Simulation summary

r²SCAN ΔSCF run on amorphous InGaZnO4 with a low mass density of 5.53 g cm⁻³, O atom (neighbours Ga at 1.85 Å (which has 5 O), Ga at 1.87 Å (4 O), In at 2.19 Å (5 O)), defect-free, quenched sample 5 (remark: not checked against measurements; a learned potential made the glass) finished: ΔBE(O 1s) relative to the O mean in the defect-free film = -0.19 eV
r²SCAN ΔSCF on HSE06 geometries run on monoclinic-phase (001) HfO2 on top of a-SiO2, O atom (bonded to 1 Si at 1.61 Å and 2 Hf at 2.20 to 2.34 Å; 4.7 Å from the defect's centre; 0.2 Å into the monoclinic HfO2 from the interface) at an O vacancy with 2 La in place of 2 Hf beside it (charge -2; 1.0 Å into the monoclinic HfO2 from the interface) in a stack (remark: atoms' shifts narrowly missed their lab check; one small model of the interface; includes a wider rearrangement of the stack) finished: O 1s chemical shift relative to the same atom in the absence of the defect = -0.39 eV
PBEsol ΔSCF on r²SCAN+rVV10 geometries run on hydroxylated anatase TiO2(001) at a terminal OH coverage of 4.7 nm⁻², O atom (in C6H15O3Ti; bonded to H and Ti; accepting an H bond from O, donating an H bond to O) of the adsorbed product of the step O-Ti(OiPr)3* + H2O → O-Ti(OH)(OiPr)2* + iPrOH (earlier: Ti(OiPr)4 binds at O-H and loses OiPr as iPrOH), coverage 0.78 per nm² (remark: not checked against measurements; the real surface's full reconstruction is left out; the product may have lower forms) finished: O 1s CLS relative to O coordinated to 2 H in an isolated H2O molecule = -3.12 eV
r²SCAN ΔSCF on r²SCAN+rVV10 geometries run on SiO2(101) (α-cristobalite, single SiOH: 4.9 nm⁻²), O atom (in C6H20HfN3O3Zr; bonded to Zr and Hf) of the adsorbed product of the step Zr-O-H* + Hf(NMe2)4 → Zr-O-Hf(NMe2)3* + HNMe2 (earlier: ZrCl4 binds at O-H and loses Cl as HCl, then H2O replaces the grafted group's Cl with OH, releasing HCl (three times)), coverage 0.61 per nm² (remark: not checked against measurements; the product may have lower forms) finished: O 1s CLS relative to O coordinated to 2 H in an isolated H2O molecule = -4.33 eV, O 1s binding-energy shift excluding final-state relaxation, relative to O coordinated to 2 H in gaseous H2O = -0.56 eV, screening term in ΔE_B(O 1s) relative to O bound to 2 H in H2O(g) = -3.77 eV
PBEsol ΔSCF on r²SCAN+rVV10 geometries run on hydroxylated α-Al2O3(0001), with 15.3 bridging OH per nm², O atom (in C8H8O2Ru; bonded to C; one of 2 alike) of the adsorbed product of the step Ru(chd)(CO)3 → Ru(chd)(CO)2* + CO (chd = 1,3-cyclohexadiene), coverage 0.73 per nm² (remark: not checked against measurements; the product may have lower forms) finished: core-level O 1s binding-energy shift (relative to O bonded to C in gaseous Ru(chd)(CO)3) = -1.89 eV
HSE06 ΔSCF run on orthorhombic Hf0.5Zr0.5O2(100) film on an amorphous Al2O3 substrate, O atom (bonded to 1 H at 0.98 Å, 2 Al at 1.86 to 1.97 Å and 1 Zr at 2.69 Å; bonded to the added H; 1.2 Å into the amorphous Al2O3 from the interface) at interstitial H (charge +1; 1.5 Å into the amorphous Al2O3 from the interface) in a stack (remark: atoms' shifts narrowly missed their lab check; one small model of the interface; the alloy is an ordered stand-in) finished: O 1s chemical shift relative to the same atom in the absence of the defect = 2.67 eV
HSE06 ΔSCF on r²SCAN geometries run on c-indium oxide, Si_In–Ge_In complex, charge +2, on the In site with 6 O at 2.13 to 2.23 Å, atom: O with 1 Si at 1.69 Å and 2 In at 2.32 to 2.47 Å, 1.7 Å from the defect (remark: such values missed their lab check) finished: change in oxygen 1s binding energy from its perfect-crystal value = 1.13 eV
HSE06 ΔSCF on r²SCAN geometries run on baddeleyite-type hafnium oxide, O_i–Sn_Hf complex, charge 0, on the O site with 3 Hf at 2.04 to 2.14 Å, atom: O with 1 O at 1.49 Å and 3 Hf at 2.17 to 2.88 Å, part of the defect (remark: such values missed their lab check) finished: O 1s XPS chemical shift vs. the mean of all oxygen sites in the defect-free crystal = 2.01 eV
PBEsol ΔSCF on r²SCAN geometries run on HfO2 (amorphous) between the (110) faces of two tungsten electrodes, O atom (bonded to 2 Hf at 1.98 to 2.00 Å and 1 W at 2.12 Å; 2.2 Å into the amorphous HfO2 from the electrode's outer plane) in a stack (remark: atoms' shifts narrowly missed their lab check; one small model of the interface; the stack has a lower, rebuilt form; the shift's zero is unsure by a few tenths of an eV) finished: ΔBE(O 1s) vs. the mean in amorphous HfO2 at 3–5.5 Å from the metal = 0.25 eV, initial-state contribution to the O 1s core-level shift relative to the mean line in the amorphous HfO2 at 3 to 5.5 Å from the metal = 0.58 eV, core-hole screening contribution to the O 1s shift with respect to the average line in the amorphous HfO2 between 3 and 5.5 Å from the metal = -0.33 eV
r²SCAN ΔSCF run on amorphous 4:2:3 indium-gallium-zinc oxide, O atom (neighbours Ga at 1.81 Å (which has 4 O), Zn at 1.90 Å (4 O), Zn at 1.91 Å (4 O); 3.33 Å from the defect) at an O vacancy holding one H (charge +1; as H on metal; the missing O was bonded to 3 In and 1 Zn; nearest metals In at 1.9 Å, Zn at 2.0 Å, In at 2.5 Å, In at 3.1 Å and Zn at 3.5 Å) (remark: not checked against measurements; a learned potential made the glass; without the cell's charged background, about 0.2 eV higher per unit of positive charge) finished: ΔBE(O 1s) relative to the O mean in the defect-free film = -0.08 eV
LAK ΔSCF on r²SCAN geometries run on amorphous 3:1:1 indium-gallium-zinc oxide, O atom (of a hydroxyl; neighbours In at 2.25 Å (which has 6 O), In at 2.37 Å (6 O); H at 0.968 Å; 0.97 Å from the defect) at interstitial H (charge -1; as a hydroxyl; nearest metals In at 2.7 Å, In at 2.7 Å, In at 3.0 Å, In at 3.3 Å and In at 3.5 Å) (remark: a learned potential made the glass; it may ionize in a larger cell; metals trap two of the electrons, and in HSE06 such forms are almost never as stable as charge +1; without the cell's charged background, about 0.2 eV higher per unit of positive charge) finished: ΔBE(O 1s) relative to the O mean in the defect-free film = 1.00 eV
PBEsol ΔSCF on r²SCAN+rVV10 geometries run on La2O3(0001) (hexagonal, hydroxylated, 10.0 OH/nm²), O atom (in ClMoO2; bonded to Mo, and to La of the surface; accepting an H bond from O) of the adsorbed product of the step O-H* + MoO2Cl2 → O-MoO2Cl* + HCl, coverage 0.83 per nm² (remark: not checked against measurements; one of several forms of this termination; the surface is metastable, as it has a lower form; the product may have lower forms; a little less sure, as it converged slowly) finished: O 1s binding energy minus that of O bonded to Mo in gaseous MoO2Cl2 = -4.13 eV
r²SCAN ΔSCF run on amorphous 1:4:1 indium-gallium-zinc oxide, O atom (neighbours Ga at 1.91 Å (which has 5 O), Ga at 1.98 Å (6 O), In at 2.13 Å (5 O); 2.95 Å from the defect) at an O vacancy holding one H (charge -1; as H on metal; the missing O was bonded to 3 Ga; nearest metals Ga at 1.8 Å, Ga at 2.2 Å, Ga at 2.4 Å, Ga at 2.8 Å and Zn at 3.2 Å) (remark: not checked against measurements; a learned potential made the glass; it may ionize in a larger cell; metals trap two of the electrons, and in HSE06 such forms are almost never as stable as charge +1; without the cell's charged background, about 0.2 eV higher per unit of positive charge) finished: ΔBE(O 1s) relative to the O mean in the defect-free film = -0.41 eV
HSE06 ΔSCF on r²SCAN geometries run on amorphous 1:3:2 indium-gallium-zinc oxide, O atom (neighbours Ga at 1.82 Å (which has 3 O), Ga at 1.87 Å (4 O), Ga at 1.98 Å (4 O); 2.84 Å from the defect) at an O vacancy holding one H (charge +1; as H on metal; the missing O was bonded to 2 Ga and 1 Zn; nearest metals Ga at 2.0 Å, Ga at 2.0 Å, Zn at 2.9 Å, Ga at 3.2 Å and Ga at 3.3 Å) (remark: not checked against measurements; a learned potential made the glass; without the cell's charged background, about 0.2 eV higher per unit of positive charge) finished: ΔBE(O 1s) relative to the O mean in the defect-free film = 0.68 eV
r²SCAN ΔSCF on r²SCAN+rVV10 geometries run on Ru(0001), with a quarter layer of O in hcp hollows (2×2), O atom (bonded to C, and to Ru of the surface) of intact adsorbed benzaldehyde, coverage 0.99 per nm² (remark: not checked against measurements; a bond of the surface opens) finished: core-level O 1s binding-energy shift (relative to O bonded to C in gaseous benzaldehyde, after adding the adsorbate-free surface's work function) = -1.87 eV, initial-state part of the O 1s shift (relative to O bonded to C in gaseous benzaldehyde, after adding the adsorbate-free surface's work function) = 1.15 eV, final-state (screening) part of the O 1s shift (relative to O bonded to C in gaseous benzaldehyde, after adding the adsorbate-free surface's work function) = -3.02 eV
HSE06 ΔSCF run on Al2O3/SiO2 gate stack on Si(001), O atom (bonded to 2 Si at 1.63 to 1.65 Å with an angle of 150°; 1.7 Å from the defect's centre; 0.1 Å into the amorphous SiO2 from the Si/SiO2 interface at the channel's lower face) at a Si dangling bond (backed by two Si and one O) (charge 0; spin moment 1 μB; 0.5 Å into the Si from the Si/SiO2 interface at the channel's lower face) in a stack (remark: atoms' shifts narrowly missed their lab check; one small model of the interface; the mean of any spin-split line) finished: O 1s binding energy shift with respect to the average peak position within the amorphous SiO2 on top of the channel without the defect = -1.45 eV
HSE06 ΔSCF run on Si(001) with an overlayer of SiO2 (model 2), O atom (bonded to 2 Si at 1.62 to 1.63 Å with an angle of 149°; 5.1 Å into the amorphous SiO2 from the interface) in a stack (remark: atoms' shifts narrowly missed their lab check; one small model of the interface) finished: ΔE_B(O 1s) referenced to the average line position inside the a-SiO2 layer = 0.05 eV
PBEsol ΔSCF on HSE06 geometries run on bilayer of a-Al2O3 on top of a-InGa3Zn2O8, O atom (bonded to 1 Al at 1.74 Å, 1 Ga at 1.85 Å and 1 Zn at 2.01 Å; 4.0 Å from the defect's centre; 1.1 Å into the amorphous InGa3Zn2O8 from the interface) at an O vacancy with added 2 H (charge +4; 1.1 Å into the amorphous Al2O3 from the interface) in a stack (remark: atoms' shifts narrowly missed their lab check; one small model of the interface; includes a wider rearrangement of the stack; atoms move off their sites; the passivant doesn't stay bonded at the defect) finished: O 1s chemical shift relative to the same atom in the absence of the defect = 1.01 eV, initial-state O 1s binding energy shift relative to the same atom in the defect-free structure = 0.73 eV, final-state contribution to the O 1s core-level shift relative to the same atom without the defect = 0.28 eV
PBEsol ΔSCF on r²SCAN geometries run on ordered Hf0.5Zr0.5O2 in Pc, H_i–Ga_Hf complex, polar orthorhombic phase, Hf and Zr in alternate (001) planes, charge -2, atom: O with 1 Ga at 1.97 Å, 2 Zr at 2.16 to 2.58 Å and 1 Hf at 2.28 Å, 2.0 Å from the defect (remark: such values missed their lab check) finished: oxygen 1s core-electron binding energy minus its value at the same site in the defect-free lattice = -0.41 eV, O 1s XPS chemical shift vs. the mean of all oxygen sites in the defect-free crystal = -0.64 eV
HSE06 ΔSCF on r²SCAN+rVV10 geometries run on hydroxyl-covered wurtzite-type ZnO(0001) bearing 5.6 bridge-bonded OH groups per square nanometer, O atom (in C2H5O3Zn; bonded to H and O; accepting an H bond from O, donating an H bond to O) of the adsorbed product of the step O-ZnEt* + O3 → O-Zn(CH2CH2-OOOH)* (earlier: ZnEt2 binds at O-H and loses Et as C2H6), coverage 0.92 per nm² (remark: not checked against measurements; the slab has an unscreened polarization field; the product may have lower forms; less sure, as electrons probably drifted into a level that the hole pulls down) finished: ΔE_B(O 1s) relative to O-bound O in O3 gas = -5.64 eV
r²SCAN ΔSCF on HSE06 geometries run on SiO2 on Si0.75Ge0.25(001) biaxially strained to the Si lattice constant, O atom (bonded to 2 Si at 1.59 to 1.74 Å with an angle of 125°; 3.4 Å from the defect's centre; 1.4 Å into the amorphous SiO2 from the interface) at an O vacancy with added F (charge -1; 3.8 Å into the amorphous SiO2 from the interface) in a stack (remark: atoms' shifts narrowly missed their lab check; one small model of the interface; the alloy is an ordered stand-in) finished: O 1s chemical shift relative to the same atom in the absence of the defect = -1.22 eV
LAK ΔSCF on r²SCAN geometries run on amorphous In-Ga-Zn oxide (In:Ga:Zn = 1:3:6), O atom (neighbours Ga at 1.87 Å (which has 4 O), Zn at 2.07 Å (4 O), Zn at 2.07 Å (4 O), In at 2.24 Å (5 O)), defect-free, quenched sample 3 (remark: not checked against measurements; a learned potential made the glass) finished: ΔBE(O 1s) relative to the O mean in the defect-free film = 0.08 eV
RPBE ΔSCF on r²SCAN+rVV10 geometries run on bare Cu(111), O atom (bonded to S, and to Cu of the surface) of intact adsorbed SO2, coverage 1.14 per nm² (remark: not checked against measurements) finished: O 1s BE shift (after adding the work function of the surface without adsorbates, reference: O attached to S in SO2 vapor) = -4.93 eV
r²SCAN ΔSCF on HSE06 geometries run on amorphous HfO2 on amorphous In3GaZn2O8, O atom (bonded to 1 Ga at 1.90 Å, 1 Hf at 2.11 Å and 2 In at 2.22 to 2.29 Å; 2.4 Å from the defect's centre; 1.2 Å into the amorphous In3GaZn2O8 from the interface) at an O vacancy (charge 0; 1.6 Å into the amorphous In3GaZn2O8 from the interface) in a stack (remark: atoms' shifts narrowly missed their lab check; one small model of the interface) finished: E_B − ⟨E_B⟩ for O 1s (average taken inside the amorphous In3GaZn2O8 without the defect) = 0.31 eV